Computed values

| compound | symmetry | system | functional | remark | isotropic hyperfine coupling constant of ¹⁷⁷Hf [MHz] | dipolar ¹⁷⁷Hf hyperfine coupling constant T (A∥ = a_iso + 2T) [MHz] |
|---|---|---|---|---|---|---|
| ordered Hf0.5Zr0.5O2 | Pc, #7 | gallium-tungsten pair (Ga_Hf–W_Hf), polar orthorhombic phase, Hf and Zr in alternate (001) planes, charge -1, spin 1, about C1 symmetry, nucleus: Hf with 7 O at 2.04 to 2.26 Å, 3.53 Å from the atom with the most spin | HSE | hardly checked against measurements for such a metal; the isotropic part lacks core polarization | 4.39 | 0.26 |